Calculated properties

PBEsol predicts that Zn5HgTe6 in P3m1, No. 156 has a calculated minimum vertical band gap of 0.754 eV.
WC predicts that a two-dimensional structure of SnBiSbTe4 (+1.5% biaxial strain in its plane) has a conduction-band effective mass of 0.10 mₑ.